First-principles data

Task: estimate the DFT (PBE) result for the (0001) surface of hexagonal La2O3 (space group P-3m1) (6.2 Å film).
Answer: CBM depth below vacuum 1.8 eV
Measurements on La2O3 (P-3m1) find an electron affinity of 1.9 eV.